formula & space group & case & method & result & observed \\
\hline
Sc2SeS & P4/mmm & - & GGA-PBEsol & density 4.549 g/cc; mean nearest-neighbour (NN) spacing 2.637 Å; mean S–neighbor distance (6 nearest neighbors) 2.637 Å; mean Se–neighbor distance (6 nearest neighbors) 2.637 Å & - \\
NbTa₃ & P4/mmm, No. 123 & - & GGA-PBEsol & density 14.96 g/cc; mean nearest-neighbour (NN) spacing 2.841 Å; unit cell dimension a 4.639 Å; c 3.281 Å; mean distance between the tantalum site and the 8 closest atoms 2.841 Å & - \\
In5Sn & R32 & - & GGA-PBEsol & density 7.423 g/cc; mean nearest-neighbour (NN) spacing 3.278 Å; unit cell dimension a 5.678 Å; c 16.65 Å; mean distance between the indium site and the 12 closest atoms 3.319 Å & - \\
HfBe₇ & P6̄m2, No. 187 & - & GGA-PBEsol & density 4.768 g/cc; mean nearest-neighbour (NN) spacing 2.288 Å; unit cell dimension a 5.139 Å; c 3.678 Å; mean Be–neighbor distance (12 nearest neighbors) 2.461 Å; mean Hf–neighbor distance (12 nearest neighbors) 2.540 Å & - \\
Rh₃Pt & P6̄m2, No. 187 & - & GGA-PBEsol & density 14.98 g/cc; mean nearest-neighbour (NN) spacing 2.666 Å; unit cell dimension a 2.702 Å; c 8.834 Å; mean distance between the rhodium site and the 12 closest atoms 2.695 Å & - \\
magnesium oxide (MgO) & Fm3̄m, No. 225 & +1% (110) biaxial strain & GGA-PBEsol & density 3.532 g/cc; mean nearest-neighbour (NN) spacing 2.111 Å; minimum distance from Mg to its nearest neighbors 2.111 Å; first-shell Mg bond distance (max.) 2.126 Å; out-of-plane strain normal to (110) -0.396 % & unstrained MgO (magnesia, Fm-3m): density = 3.58 g/cm³ \\
HfNbC₂ & P3̄m1, No. 164 & - & GGA-PBEsol & density 10.02 g/cc; mean nearest-neighbour (NN) spacing 2.295 Å; unit cell dimension a 3.177 Å; c 5.599 Å; mean distance between the niobium site and the 6 closest atoms 2.282 Å & - \\
titanium(III) oxide (Ti₂O₃) & P3̄m1, No. 164 & - & GGA-PBEsol & density 4.378 g/cc; mean nearest-neighbour (NN) spacing 1.990 Å; unit cell dimension a 3.017 Å; c 6.913 Å; mean distance between the titanium site and the 7 closest atoms 2.188 Å & Ti2O3 (corundum type, R-3c): density = 4.58 g/cm³ (298 K) \\
GaScInN3 & I4mm & - & r2SCAN meta-GGA & density 6.628 g/cc; mean nearest-neighbour (NN) spacing 2.123 Å; unit cell dimension a 3.200 Å; c 13.29 Å; mean distance between the gallium site and the 6 closest atoms 2.212 Å & - \\
InScAl₂N₄ & R3̄m, No. 166 & - & GGA-PBEsol & density 5.561 g/cc; mean nearest-neighbour (NN) spacing 2.124 Å; unit cell dimension a 3.052 Å; c 29.95 Å; mean distance between the indium site and the 6 closest atoms 2.278 Å & - \\
TaPt₂Ga & Fm3̄m, No. 225 & - & GGA-PBEsol & density 16.85 g/cc; mean nearest-neighbour (NN) spacing 2.737 Å; unit cell dimension a 6.321 Å; mean distance between the platinum site and the 8 closest atoms 2.737 Å & - \\
Ga₂AlSb₃ & P3m1, No. 156 & - & GGA-PBEsol & density 5.107 g/cc; mean nearest-neighbour (NN) spacing 2.651 Å; unit cell dimension a 4.337 Å; c 10.61 Å; mean distance between the antimony site and the 4 closest atoms 2.655 Å & - \\
YAg & R3̄m, No. 166 & - & GGA-PBEsol & density 7.114 g/cc; mean nearest-neighbour (NN) spacing 3.101 Å; mean Ag–neighbor distance (8 nearest neighbors) 3.101 Å & - \\
LuAu₂ & I4/mmm, No. 139 & - & GGA-PBEsol & density 16.34 g/cc; mean nearest-neighbour (NN) spacing 2.928 Å; unit cell dimension a 3.619 Å; c 8.832 Å; mean distance between the lutetium site and the 10 closest atoms 2.948 Å & a = 3.623, c = 8.875 Å (MoSi2 type) \\
Zn₂AuGe & F4̄3m, No. 216 & - & r2SCAN meta-GGA & density 9.927 g/cc; mean nearest-neighbour (NN) spacing 2.791 Å; unit cell dimension a 6.446 Å; mean distance between the zinc site and the 8 closest atoms 2.791 Å & - \\
Cu3Au-type PtCu₃ & - & ε_[001] = -1.2%, uniaxial & GGA-PBEsol & density 13.00 g/cc; mean nearest-neighbour (NN) spacing 2.585 Å; minimum distance from Pt to its nearest neighbors 2.585 Å; first-shell Pt bond distance (max.) 2.607 Å; mean transverse normal strain 0.524 % & - \\
Ga₂AlP₂Sb & I4̄m2, No. 119 & - & GGA-PBEsol & density 4.252 g/cc; mean nearest-neighbour (NN) spacing 2.427 Å; unit cell dimension a 4.020 Å; c 16.92 Å; mean distance between the antimony site and the 4 closest atoms 2.582 Å & - \\
zinc-blende boron arsenide & - & +2% (001) biaxial strain & GGA-PBEsol & density 5.063 g/cc; mean nearest-neighbour (NN) spacing 2.091 Å; minimum distance from B to its nearest neighbors 2.091 Å; first-shell B bond distance (max.) 2.091 Å; out-of-plane strain normal to (001) -1.058 % & unstrained BAs (zincblende, F-43m): density = 5.22 g/cm³ (300 K) \\
TaHfC₂ & P3̄m1, No. 164 & - & GGA-PBEsol & density 13.06 g/cc; mean nearest-neighbour (NN) spacing 2.286 Å; unit cell dimension a 3.176 Å; c 5.580 Å; mean distance between the hafnium site and the 6 closest atoms 2.341 Å & Ta0.5Hf0.5C (alloy, rock salt, Fm-3m): density = 13.6 g/cm³ (X-ray diffraction) \\
A15 Zr₃Sn & - & - & r2SCAN meta-GGA & density 7.281 g/cc; mean nearest-neighbour (NN) spacing 2.901 Å; unit cell dimension a 5.636 Å; mean distance between the zirconium site and the 14 closest atoms 3.275 Å & a = 5.634 Å (beta-W type, Guinier X-ray diffraction) \\
Ga₃N₂As & P3m1, No. 156 & - & GGA-PBEsol & density 5.895 g/cc; mean nearest-neighbour (NN) spacing 2.028 Å; unit cell dimension a 3.413 Å; c 8.717 Å; mean first-shell distance ⟨R⟩ for the Ga site 2.023 Å & - \\
SnSi₇ & P4̄m2, No. 115 & - & GGA-PBEsol & density 3.029 g/cc; mean nearest-neighbour (NN) spacing 2.391 Å; unit cell dimension a 3.932 Å; c 11.18 Å; mean distance between the tin site and the 4 closest atoms 2.539 Å & - \\
fluorite-type vanadium dihydride & - & -1% (001) biaxial strain & GGA-PBEsol & density 4.929 g/cc; mean nearest-neighbour (NN) spacing 1.796 Å; minimum distance from H to its nearest neighbors 1.796 Å; first-shell H bond distance (max.) 1.796 Å; out-of-plane strain normal to (001) 0.831 % & unstrained VH2 (Fm-3m): density = 4.51 g/cm³ \\
TaSi₂C₃ & I4̄m2, No. 119 & - & GGA-PBEsol & density 6.533 g/cc; mean nearest-neighbour (NN) spacing 1.932 Å; unit cell dimension a 3.165 Å; c 13.86 Å; mean distance between the tantalum site and the 4 closest atoms 2.067 Å & - \\